Computed values

transition-state theory on ωB97M-V//r2SCAN+rVV10 run on silicon (100)-(2×1) with a single hydrogen on each dimer atom, etch step (*Si)2(*SiH)SiH + NH3(g) → (*Si)(*SiH)SiH(NH2) + *SiH (NH3 breaking the Si-Si back bond), 1.18 nm² cell (remark: r2SCAN+rVV10 missed its lab check on barriers; a higher saddle may lie on the way) finished: base-10 logarithm of the forward rate per unoccupied site in s⁻¹, from the gas at 1 Torr, 25 °C = -19.4, base-10 logarithm of the forward rate per unoccupied site in s⁻¹, from the gas at 1 Torr, 250 °C = -10.1, base-10 logarithm of the forward rate per unoccupied site in s⁻¹, from the gas at 1 Torr, 600 °C = -5.0, log10 of the unimolecular rate constant in s⁻¹ at 25 °C, adsorbed state to transition state = -14.4, log10 of the unimolecular rate constant in s⁻¹ at 250 °C, adsorbed state to transition state = -3.4, log10 of the unimolecular rate constant in s⁻¹ at 600 °C, adsorbed state to transition state = 2.5
transition-state theory on HSE06-D3(BJ)//r2SCAN+rVV10 run on silanol-terminated SiO2(101) in the α-cristobalite structure, α_OH = 4.9 OH/nm² (single silanols only), reaction O-SiMe2(NMe2)* + H2O2 → O-SiMe(NMe2)(OMe)* + H2O (oxidant's insertion; following O-H* + SiMe2(NMe2)2 → O-SiMe2(NMe2)* + HNMe2; the grafted Si is bonded to one O of the surface), 1.63 nm² cell (remark: not checked against measurements; a structure isn't fully relaxed) finished: log10 of the rate in s⁻¹ per unoccupied site for gas-phase reactant at 1 Torr crossing the barrier at 100 °C = -21.9, log10 of the rate in s⁻¹ per unoccupied site for gas-phase reactant at 1 Torr crossing the barrier at 200 °C = -16.9, log10 of the rate in s⁻¹ per unoccupied site for gas-phase reactant at 1 Torr crossing the barrier at 300 °C = -13.6, log10 of the rate in s⁻¹ per unoccupied site for gas-phase reactant at 1 Torr crossing the barrier at 400 °C = -11.3, log10 of the rate coefficient in s⁻¹ for crossing the barrier out of the adsorbed state at 100 °C = -18.6, log10 of the rate coefficient in s⁻¹ for crossing the barrier out of the adsorbed state at 200 °C = -12.0
transition-state theory on HSE06-D3(BJ)//r2SCAN+rVV10 run on Cl-passivated Si(001)-(2×1), reaction H(g) + Cl* → HCl(g) (abstraction by a radical) at a surface Ge atom next to Ge, 2.36 nm² cell (remark: r2SCAN+rVV10 missed its lab check on barriers) finished: log10 of the rate in s⁻¹ per unoccupied site for gas-phase reactant at 1 Torr crossing the barrier at 400 °C = 5.0, log10 of the rate in s⁻¹ per unoccupied site for gas-phase reactant at 1 Torr crossing the barrier at 600 °C = 5.3, log10 of the rate in s⁻¹ per unoccupied site for gas-phase reactant at 1 Torr crossing the barrier at 800 °C = 5.5